Calculations on BaHfS3 (Cmmm) with DFT-r2SCAN (remark: doubtful) yield an electron effective mass m* of 0.31 m0. With optB88-vdW, we obtain for Tl2LiIrCl6 (No. 87) an electron effective mass m* of 0.80 m0. Calculations on Y2PbSnO6 (No. 148) with DFT-PBEsol (remark: doubtful) yield an electron effective mass m* of 1.15 m0. Calculations on BaCa2S3 (No. 71) with DFT-PBEsol (remark: doubtful) yield an electron effective mass m* of 0.41 m0. With AM05, we obtain for Al3BP3N (Pmm2) an electron effective mass m* of 0.61 m0. Calculations on MgCdHg2Te4 (No. 6) with DFT-PBEsol (remark: doubtful: the gap is so narrow that the bands may be inverted) yield an electron effective mass m* of 0.03 m0. With N12, we obtain for MgZn5SSe5 (Cm) an electron effective mass m* of 0.12 m0. With r2SCAN+D3(BJ), we obtain for Po3TeSe8 (No. 10) an electron effective mass m* of 0.11 m0. With DFT (LDA), we obtain for Pb2ZnO2Cl2 (No. 12) an electron effective mass m* of 0.40 m0. With DFT (LDA), we obtain for Bi4P2S3 (No. 164) an electron effective mass m* of 0.13 m0. Calculations on Ag3H2F (No. 139) with MVS yield an electron effective mass m* of 0.31 m0. Calculations on Ra2ZnWO6 (Fm-3m) with DFT-HSE06 yield an electron effective mass m* of 1.30 m0. Calculations on InGa3Sb4Se4 (No. 8) with HSE06+D3(BJ) yield an electron effective mass m* of 0.55 m0. Calculations on InSiCN (No. 156) with rMGGAC yield an electron effective mass m* of 0.25 m0. With DFT-PBEsol, we obtain for Ta3NbCo4Ge4 (P-43m) an electron effective mass m* of 1.52 m0. With DFT-r2SCAN, we obtain for CsRbLi2Br2Cl2 (No. 38) an electron effective mass m* of 0.43 m0.